Task: estimate the rev-vdW-DF2 on r2SCAN+rVV10 geometries result for one He atom in Na$_{2}$Si$_{2}$O$_{5}$ with an amorphous structure (at one cell's bottleneck, in a ring of 2 Na, 5 Si and 7 O atoms, centred 1.22 Å from the nearest atom of the undisturbed glass, closest contact He to O 2.36 Å) (remark: not checked against measurements; a learned potential made the glass; bonds of the glass change).
Answer: E$_{TS}$ − E$_{gas}$ for permeation (TS: highest point of the easiest path through the glass, gas: free-gas reference state) 0.39 eV and activation energy for diffusion, from the most stable site to the top of the easiest path through the glass 0.40 eV

Task: estimate the r2SCAN on r2SCAN+rVV10 geometries result for one CO2 molecule in GeSe$_{2}$ with an amorphous structure (at one cell's bottleneck, centred 2.13 Å from the nearest atom of the undisturbed glass, closest contact O to Se 2.97 Å) (remark: not checked against measurements; a learned potential made the glass).
Answer: E$_{TS}$ − E$_{gas}$ for permeation (TS: highest point of the easiest path through the glass, gas: free-gas reference state) 0.58 eV and activation energy for diffusion, from the most stable site to the top of the easiest path through the glass 0.79 eV